DFT results

DFT (PBEsol) run on GeSi6C6Sn in Cm, No. 8, neutral Si vacancy (V_Si) (site 5 of 6), relative to the pure elements, supercell of 28 atoms finished: formation energy E_f = 0.78 eV
DFT (PBEsol) run on WGa4 in Im-3m, neutral Ga interstitial, 25-atom cell, W-rich finished: formation energy E_f = 0.57 eV
GAM run on Sr2Zn3SnGe4 in P-4m2, No. 115, neutral Zn-on-Ge antisite defect (Zn_Ge) (site 1 of 3), relative to the pure elements, supercell of 30 atoms (remark: doubtful: it includes the strain energy of another functional's geometry) finished: formation energy E_f = 0.30 eV
DFT (PBEsol) run on IrNi2CuAl4 in Pmm2, No. 25, neutral Cu-on-Ir antisite defect (Cu_Ir) (next to 8 Al, 3 Cu and 3 Ir), relative to the pure elements, supercell of 32 atoms finished: formation energy E_f = 1.31 eV
HSE06 hybrid DFT run on ZrPtGa in P6_3/mmc, No. 194, neutral Pt vacancy (V_Pt), relative to the pure elements, supercell of 36 atoms (remark: doubtful: it includes the strain energy of another functional's geometry) finished: formation energy E_f = 2.87 eV
optB88-vdW run on CdZn5S5Se in Cm, No. 8, neutral Zn vacancy (V_Zn) (site 2 of 5), relative to the pure elements, supercell of 36 atoms (remark: doubtful: it includes the strain energy of another functional's geometry) finished: formation energy E_f = 3.75 eV
SevenNet-l3i5 (machine-learned potential) run on Ni3Al in P63/mmc, neutral Al vacancy, 24-atom cell, Ni-rich finished: formation energy E_f = 1.65 eV
r2SCAN+D4 run on Ca2Cu4ZnGa3 in P-4m2, neutral Cu-on-Ga antisite (5-fold site), 30-atom cell, from the pure elements (remark: doubtful: it includes the strain energy of another functional's geometry) finished: formation energy E_f = 1.12 eV
r2SCAN meta-GGA run on InAl2NAs2 in I-4m2, No. 119, neutral native As interstitial (As_i), relative to the pure elements, supercell of 30 atoms finished: formation energy E_f = 0.03 eV
HSE06 hybrid DFT run on Ti6RuAlC4 in P-6m2, No. 187, neutral C vacancy (V_C) (site 2 of 2), relative to the pure elements, supercell of 48 atoms (remark: doubtful: it includes the strain energy of another functional's geometry) finished: formation energy E_f = 1.91 eV
PET-OMat-S (machine-learned potential) run on SrTi2Nb2O6 in P4/mmm, No. 123, neutral Ti vacancy (V_Ti), relative to the pure elements, supercell of 44 atoms finished: formation energy E_f = 3.99 eV
PET-OMAD-S (machine-learned potential) run on PtPd3In4 in R3, No. 146, neutral native Pd interstitial (Pd_i), relative to the pure elements, supercell of 32 atoms finished: formation energy E_f = 2.29 eV
DFT (PBEsol) run on CsVP2S7 in C2, No. 5, neutral S-on-P antisite defect (S_P), relative to the pure elements, supercell of 33 atoms finished: formation energy E_f = 1.93 eV
BEEF-vdW run on HfZrIr4Zn2 in P4/mmm, No. 123, neutral Hf-on-Zr antisite defect (Hf_Zr), relative to the pure elements, supercell of 32 atoms (remark: doubtful: it includes the strain energy of another functional's geometry) finished: formation energy E_f = -0.31 eV
PET-OMat-S (machine-learned potential) run on K2P3 in Fmmm, neutral P vacancy (4-fold site), 30-atom cell, P-rich finished: formation energy E_f = 0.68 eV
r2SCAN meta-GGA run on TaMo15 in Pm-3m, neutral Mo vacancy (site 2 of 4), 32-atom cell, Ta-rich finished: formation energy E_f = 3.30 eV